Simulation summary

Task: estimate the HSE06+D3 result for RbAuCl₄ (rubidium tetrachloroaurate(III)) [C2/c].
Answer: calculated least direct gap 3.29 eV